Q: What does bond-order (force field) give for Cd2SeTe (P-4m2, No. 115) (under biaxial strain of -1.6% in the (001) plane) (remark: without LO-TO splitting)?
A: The highest zone-center phonon frequency is 222 cm-1.

Q: What does r2SCAN meta-GGA give for dhcp Al (at 6 GPa)?
A: The lattice constant a is 2.772 Å, the lattice constant c is 9.029 Å, the density is 2.982 g/cm³, the mean distance to the nearest neighbour is 2.767 Å, the shortest distance from Al to its first shell of neighbours is 2.767 Å and the longest distance from Al to its first shell of neighbours is 2.772 Å.
Measurements on Al (fcc, Fm-3m) at ambient pressure find a density of 2.7 g/cm³.

Q: What does DFT (PBE) give for MoWC2 (P3m1)?
A: The formation energy is 0.39 eV/atom.

Q: What does DFT (PBE) give for FeWTa2B3 (Cmcm, No. 63)?
A: The net magnetic moment is 0.00 μB/atom.

Task: estimate the DFT (PBE) result for Zn4Cu4AsP3 (P-43m, No. 215).
Answer: lattice constant a 5.748 Å, density 5.976 g/cm³, mean distance to the nearest neighbour 2.465 Å, shortest distance from Cu to its first shell of neighbours 2.449 Å and longest distance from Cu to its first shell of neighbours 2.963 Å

Task: estimate the PBE+D3(BJ) result for Ga2Au2Se3Te (P3m1, No. 156).
Answer: density of states within about 0.2 eV of the Fermi level 0.329 states/eV per atom

Q: What does DFT (PBEsol) give for ScNaF4 (P-6, No. 174) (under biaxial strain of +2% in the (11-20) plane) (remark: doubtful)?
A: The hole mass (harmonic mean over directions) is 6.029 m_e.

Q: What does PBE+D3(BJ) give for Hf3S3Te2Se (P31m, No. 157) (under uniaxial strain of -1% in the [11-20] direction)?
A: The mean transverse strain is 0.180 %.

Task: estimate the PET-OMAD-S (machine-learned potential) result for Sn3Zr3N8 (R3, No. 146).
Answer: elastic constant C11 137.7 GPa, elastic constant C12 69.53 GPa, elastic constant C13 63.16 GPa, elastic constant C33 157.0 GPa and elastic constant C44 20.25 GPa

Task: estimate the rSCAN result for AlPtMo3Nb3 (Pmm2, No. 25) (remark: doubtful: it includes the strain energy of another functional's geometry).
Answer: formation energy -0.26 eV/atom

Q: What does DFT (PBE) give for CoMn6Mo (P-6m2, No. 187) (remark: doubtful: it includes the strain energy of another functional's geometry)?
A: The formation energy is 0.13 eV/atom.

Task: estimate the PBE+D3 result for lithium niobate-type ZnGeO3 (under biaxial strain of +1% in the (0001) plane).
Answer: hole mass (harmonic mean over directions) 3.219 m_e, energy relative to the unstrained cell 2.606 meV/atom and mean in-plane stress, positive in tension 4.125 GPa

Task: estimate the PET-MAD-S 1.6 (machine-learned potential) result for In2CuLiTe4 (I-4, No. 82) (under biaxial strain of +2% in the (001) plane).
Answer: volume 32.0 Å³/atom

Q: What does GW (G0W0 from PBEsol) give for AlSc2N3 (I4/mmm, No. 139) (under uniaxial strain of +3% in the [110] direction)?
A: The calculated band gap is 1.39 eV.

Q: What does DFT-LDA give for SrBaTe2O6 (Pm, No. 6)?
A: The hole mass (harmonic mean over directions) is 0.585 m_e.

Q: What does PBE+D3 give for a freestanding sheet of GeS (uniaxial ε = +0.75% along the shortest lattice translation)?
A: The calculated smallest direct gap is 2.029 eV.

Q: What does WC give for ZrSiGe2 (P3m1) (remark: doubtful: it includes the strain energy of another functional's geometry)?
A: The formation energy is 0.19 eV/atom.

Task: estimate the vdW-DF-cx result for B1 MgSe.
Answer: transverse speed of sound in a polycrystal 3.366 km/s and elastic Debye temperature 401.6 K

Q: What does r2SCAN+rVV10 give for PbSi3C3Sn (P3m1, No. 156) (under biaxial strain of +0.8% in the (0001) plane)?
A: The lattice constant a is 3.146 Å, the lattice constant c is 14.29 Å, the density is 6.050 g/cm³, the mean distance to the nearest neighbour is 2.059 Å, the shortest distance from C to its first shell of neighbours is 1.903 Å and the longest distance from C to its first shell of neighbours is 1.912 Å.

Task: estimate the DFT (PBEsol) result for BaMnSb2 (I4/mmm) (at 8 GPa).
Answer: net magnetic moment 0.01 μB/atom

Q: What does HSE03 give for cubic VPbO3 (alternating spin-up and spin-down (111) planes)?
A: The largest spin moment on one atom is 0.678 μB.

Q: What does rigid-ion Morse (force field) give for SnSi3O8 (Imm2)?
A: The volume is 9.3 Å³/atom.

Q: What does SCAN give for GaBN2 (P3m1)?
A: The calculated smallest direct gap is 3.853 eV.

Q: What does DFT (PBEsol) give for MoWN2 (Imm2, No. 44)?
A: The density of states within about 0.4 eV of the Fermi level is 0.544 states/eV per atom.

Q: What does WC give for ZnMg3O4 (Pm-3m, No. 221) (remark: doubtful: it includes the strain energy of another functional's geometry)?
A: The energy relative to the R-3m structure is -5.14 meV/atom.

Task: estimate the Stillinger-Weber (force field) result for ZnHgSe2 (P3m1, No. 156) (under biaxial strain of +1% in the (0001) plane).
Answer: volume 25.6 Å³/atom

Q: What does r2SCAN+D3(BJ) give for AlGaIn2Sb4 (P3m1, No. 156) (remark: doubtful)?
A: The density of states within about 0.2 eV of the Fermi level is 0.016 states/eV per atom.

Task: estimate the SevenNet-l3i5 (machine-learned potential) result for Ba3SrZr2O8 (Amm2) (+3% uniaxial strain along [001], other dimensions held).
Answer: energy relative to the unstrained cell 8.226 meV/atom and uniaxial stress, positive in tension 4.766 GPa

Q: What does optB88-vdW give for In4ZnSiN6 (Cm, No. 8) (remark: doubtful: the gap is so narrow that the bands may be crossed or inverted)?
A: The calculated smallest direct gap is 0.038 eV.

Q: What does HSE06@PBE give for corundum-type Ta2Mg4O9 ((11-20)-plane biaxial strain: +2.4%, cell clamped out of plane)?
A: The calculated smallest direct gap is 6.143 eV.

Task: estimate the optB88-vdW result for VZrS2Te2 (P-6m2).
Answer: density of states within about 0.2 eV of the Fermi level 0.900 states/eV per atom, spin polarisation near the Fermi level -26.86 % and largest spin moment on one atom 0.828 μB

Q: What does SevenNet-0 (machine-learned potential) give for Zn2CuMgO4 (P-42m, No. 111)?
A: The lowest optical phonon at the zone centre (negative if imaginary) is 91.03 cm⁻¹.